Computed values

Calculations on Ba2CPNBr2 (Cm) with vdW-DF3-opt2 yield a formation enthalpy of -1.4 eV atom⁻¹.
With MACE-MPA-0+D3(BJ) (machine-learned potential), we obtain for Ga5AlAs2Sb4 (Pm) a formation enthalpy of -0.2 eV atom⁻¹.
With PBEsol, we obtain for Ga3AlP2As2 (P-1) a formation enthalpy of -0.2 eV atom⁻¹.
With PBEsol, we obtain for Cs2PoCl2Br4 (I4/mmm) a formation enthalpy of -1.4 eV atom⁻¹.
Calculations on MgSiSbAs (I2_12_12_1) with PBEsol yield a formation enthalpy of -0.1 eV atom⁻¹.
Calculations on Ga3InAs4 (Pm-3m) with r2SCAN yield a formation enthalpy of 0.0 eV atom⁻¹.
Calculations on MnB3 (C2/m) with PBEsol yield a formation enthalpy of -0.3 eV atom⁻¹.
With r2SCAN+D3(BJ), we obtain for HfZr2SSe3Te2 (Cm) a formation enthalpy of -1.4 eV atom⁻¹.